Calculated properties

Experimentally, AlPO4 (α, berlinite) has a formation enthalpy of -2.995 eV/atom (298.15 K). We ran r²SCAN+rVV10 on AlPO4 in Fddd and found that its formation energy is -2.84 eV/atom.
We ran r²SCAN+U on antifluorite K2O in Fm-3m and found that its calculated minimum direct energy gap is 2.76 eV.
When Ti2LiO4 in C2/m is calculated with r²SCAN+U, the maximum magnetic moment on an individual atom is 0.49 Bohr magnetons, the magnetic polarization J is 0.00 T and the E(lowest non-FM order) − E(FM) is -66 meV per magnetic atom.
When Ca2FeTaO6 in P21/m is calculated with r²SCAN+U, the ρ is 5.84 g/cm^3 and the decomposition energy (negative if stable) is 16 meV/atom.